Calculated properties

When cubic MoMnIrGe [No. 216] (uniaxial strain ε = +2% along [001]) is calculated with DFT-LDA, the orbital moment of the most magnetic element is 0.066 μB, the energy relative to the unstrained cell is 3.250 meV/atom and the uniaxial stress, positive in tension is 3.799 GPa.